Bi₃AlO₆ in R3, #146, -3% biaxial strain in the (0001) plane; DFT (PBE); lattice parameter a: 5.651 Å; length of lattice vector c: 15.62 Å; density: 8.650 g/cm³; mean distance to the closest neighbouring atom: 2.061 Å; shortest O–neighbor distance in the first coordination shell: 1.921 Å; distance from oxygen to the furthest atom in its first coordination sphere: 1.998 Å
BaMnSO₂ in P4/mmm, #123; DFT-LDA (remark: doubtful: the average over energy may be far from the value at the Fermi level itself, and can even change the other way); N(E) within ~0.4 eV of EF: 0.407 states/eV per atom